Simulation summary

Q: What does r2SCAN+rVV10 give for the antipolar Pbca phase of HfO2 with Si and Ti substituted on 6.25% and 6.25% of the cation sites, respectively (zero external stress, random alloy modelled by one Hf28Si2Ti2O64 SQS)?
A: The average AIM (Bader) charge of Si is 3.28 e, the average AIM (Bader) charge of Hf is 2.73 e, the average AIM (Bader) charge of Ti is 2.34 e and the average AIM (Bader) charge of O is -1.37 e.